Calculated properties

crystal	symmetry	system	theory	remark	result	experimental value
cubic CaTe(100)/orthorhombic LaOS(201) stack	-	-	r2SCAN+rVV10 with HSE06 band edges	-	hole barrier from CaTe into LaOS 0.718 eV; electron barrier from LaOS into CaTe 0.229 eV	-
Ru(0001)/TaN-ended ε-TaN-structured TaN(112̄1) stack	-	-	r2SCAN+rVV10	-	reversible work per unit area to separate the interface into two free surfaces 3.82 J m⁻²; work of adhesion (limited to the metal's work of cohesion) 3.82 J m⁻²; angle of contact 79.8 deg; interfacial separation 2.02 Å	-
tetragonal ZnBe₂Ni₄	I4mm, No. 107	partner: GaN(10-10)	r2SCAN meta-GGA	-	W_ad on GaN(101̄0) (r2SCAN) 2.45 J m⁻²; r2SCAN adhesion-to-cohesion ratio on the (101̄0) surface of GaN 0.57	-
hexagonal Zr₂InN(0001)/tetragonal MgSb₂O₆(001) stack	-	-	r2SCAN+rVV10 with HSE06 band edges	this method failed a lab check: a barrier's change between two metals on one substrate	Φ_Bn 0.223 eV; Φ_Bp 3.05 eV	-
P-3m1 SnS2(0001) on Fm-3m SnF3(100), fit 2	-	-	r2SCAN+rVV10 with HSE06 band edges	-	hole barrier from SnS₂ into SnF₃ 0.781 eV; electron barrier from SnF₃ into SnS₂ -0.907 eV	-
cubic CaO(100)/rhombohedral LiNbO₃(112̄0) stack	-	-	r2SCAN+rVV10 with HSE06 band edges	-	hole barrier from CaO into LiNbO₃ 1.63 eV; electron barrier from LiNbO₃ into CaO 1.90 eV	-
monolayer PtO₂ stacked on monolayer HfSeS	-	-	r2SCAN+rVV10 with HSE06 band edges	this method failed a lab check: barrier for holes	hole barrier from HfSeS into PtO₂ 2.04 eV	-
P42/mnm MgTa2O6(100) on F-43m GaN(110)	-	-	r2SCAN+rVV10 with HSE06 band edges	-	hole barrier from MgTa₂O₆ into GaN -1.32 eV; electron barrier from GaN into MgTa₂O₆ 0.115 eV	-
Ir(001)/HfGeO₄(001) stack	-	-	r2SCAN+rVV10 with HSE06 band edges	-	Φ_Bn 2.34 eV	-
tetragonal LiOH(001)/rhombohedral BaSiF₆(101̄0) stack	-	-	r2SCAN+rVV10 with HSE06 band edges	-	hole barrier from LiOH into BaSiF₆ 3.13 eV; electron barrier from BaSiF₆ into LiOH -1.00 eV	-
Fd-3m ZnGa2O4(110) on F-43m ZnSe(110)	-	-	r2SCAN+rVV10 with HSE06 band edges	-	hole barrier from ZnGa₂O₄ into ZnSe -2.51 eV; electron barrier from ZnSe into ZnGa₂O₄ -0.436 eV	-
Pbcn FeAl3Si2(001) on Imma SiB3(100)	-	-	r2SCAN+rVV10	-	shortest nearest-neighbor distance across the interface 2.15 Å; interface dipole (ID) -0.913 eV	-
Fm-3m YB12(100) on Fm-3m SrO(100)	-	-	r2SCAN+rVV10	-	shortest nearest-neighbor distance across the interface 1.52 Å; interface dipole (ID) 4.25 eV	-
cubic RbF(100)/orthorhombic CaZrO₃(010) stack	-	-	r2SCAN+rVV10 with HSE06 band edges	-	hole barrier from RbF into CaZrO₃ -2.75 eV; electron barrier from CaZrO₃ into RbF -0.639 eV	-
tetragonal V₅Si₃(101) on top of 4H SiC(101̄0)	-	-	r2SCAN+rVV10	this method failed a lab check: work of separation	work per unit area to separate the interface into two free surfaces 3.68 J m⁻²	-
orthorhombic BaB₂F₈	Pnn2, No. 34	-	r2SCAN meta-GGA	-	net magnetization 0.00 μ_B/atom	-
cubic Ir(111) on top of monoclinic MoO₂(100), fit 3	-	-	r2SCAN+rVV10	-	work per unit area to separate the interface into two free surfaces 2.50 J m⁻²; shortest nearest-neighbor distance across the interface 2.02 Å; Φ(Ir) − Φ(MoO₂) 1.23 eV	-
monolayer Mo₀.₂₅W₀.₇₅S₂ stacked on monolayer PtSSe	-	-	r2SCAN+rVV10 with HSE06 band edges	this method failed a lab check: barrier for holes	hole barrier from PtSSe into Mo₀.₂₅W₀.₇₅S₂ -0.0801 eV	-
hexagonal Ti(0001) on top of cubic Li₂S(111)	-	-	r2SCAN+rVV10	this method failed a lab check: work of separation	work per unit area to separate the interface into two free surfaces 0.811 J m⁻²	-
orthorhombic PbCl₂(001)/hexagonal CdSe(0001)A stack	-	-	r2SCAN+rVV10 with HSE06 band edges	-	hole barrier from PbCl₂ into CdSe -1.98 eV; electron barrier from CdSe into PbCl₂ 0.825 eV	-
tetragonal HfO₂(001)/cubic Si(100) stack	-	-	r2SCAN+rVV10 with HSE06 band edges	-	hole barrier from HfO₂ into Si -4.35 eV; electron barrier from Si into HfO₂ 0.839 eV	the interface of Si with HfO2: valence band offset 2.5 eV (in size, film, internal photoemission), conduction band offset 1.5 eV (HfO2's edge is the higher, approximate)
monoclinic SnHfCa₂O₆	P2₁/c, No. 14	-	r2SCAN meta-GGA	-	B_0 169 GPa	-
orthorhombic Ta₃N₅(110)/rhombohedral ZnPtF₆(011̄2) stack	-	-	r2SCAN+rVV10 with HSE06 band edges	-	hole barrier from Ta₃N₅ into ZnPtF₆ 1.79 eV; electron barrier from ZnPtF₆ into Ta₃N₅ -0.242 eV	-
P63mc AlN(10-10) on I41/amd TbVO4(110)	-	-	r2SCAN+rVV10	-	work per unit area to separate the interface into two free surfaces 1.80 J m⁻²; shortest nearest-neighbor distance across the interface 1.76 Å; interface dipole (ID) 0.334 eV	-